Computed values

According to PET-OMat-S (machine-learned potential), MnFe2Ge (I4/mmm) has a bulk elastic modulus of 237 GPa.
At the PET-OMat-S (machine-learned potential) level, Y3IrNi2Al3 (P-62m, no. 189) shows a bulk elastic modulus of 95 GPa.
According to MACE-MPA-0 (machine-learned potential), Y3RhPd2Ga3 (P-62m, no. 189) has a bulk elastic modulus of 90 GPa.
According to EAM (force field), FeCo4Pd4Pt (Pmm2) has a bulk elastic modulus of 195 GPa.
According to PBEsol, Sc2SbBi (P6_3/mmc, no. 194) has a bulk elastic modulus of 68 GPa.
According to PBEsol, Hf2ZrTi7Zn10 (I4mm, no. 107) has a bulk elastic modulus of 126 GPa.
At the PET-OMat-S (machine-learned potential) level, Mg4IrCu (P4/mmm, no. 123) shows a bulk elastic modulus of 65 GPa.
According to r2SCAN, MgBeSi2As4 (I-4, no. 82) has a bulk elastic modulus of 74 GPa.
According to PET-MAD-S 1.6 (machine-learned potential), ZrIrAs (P-62m, no. 189) has a bulk elastic modulus of 169 GPa.
According to PET-OMat-S (machine-learned potential), Zr3TiCo2Ni2Ge4 (Pm, no. 6) has a bulk elastic modulus of 151 GPa.
At the PBEsol level, WPt2Ni (I4/mmm, no. 139) shows a bulk elastic modulus of 307 GPa.
At the PBEsol level, AuSnBi (F-43m, no. 216) shows a bulk elastic modulus of 75 GPa.
At the PET-MAD-S 1.6 (machine-learned potential) level, RhPd2Cu5 (I4/mmm) shows a bulk elastic modulus of 159 GPa.
At the PET-OMat-S (machine-learned potential) level, Ti4TlIn3Sn4 (Cm, no. 8) shows a bulk elastic modulus of 77 GPa.
At the SevenNet-l3i5 (machine-learned potential) level, CsKAg2F6 (I422, no. 97) (remark: doubtful) shows a bulk elastic modulus of 52 GPa.
According to HSE12, MgTe (Fm-3m, no. 225) has a bulk elastic modulus of 51 GPa.
At the MACE-MPA-0 (machine-learned potential) level, TaMnCo2 (Fm-3m, no. 225) shows a bulk elastic modulus of 202 GPa.
According to PBEsol, ScPtGaAl (Cmc2_1, no. 36) has a bulk elastic modulus of 127 GPa.
At the MACE-MPA-0 (machine-learned potential) level, Sn5GeSi2C4 (P1, no. 1) shows a bulk elastic modulus of 63 GPa.
At the MACE-MPA-0+D3(BJ) (machine-learned potential) level, Li6Nb2O7 (P-1, no. 2) shows a bulk elastic modulus of 112 GPa.
At the PBEsol level, CrMo2CN2 (P-6m2) shows a bulk elastic modulus of 374 GPa.
At the PET-MAD-S 1.6 (machine-learned potential) level, TlAlPo2 (I4/mcm, no. 140) shows a bulk elastic modulus of 23 GPa.
At the PET-OMat-S (machine-learned potential) level, Cu2In2Se3S (C2, no. 5) shows a bulk elastic modulus of 56 GPa.
At the PET-MAD-S 1.6 (machine-learned potential) level, Cs2RbIn9 (I-4m2, no. 119) shows a bulk elastic modulus of 25 GPa.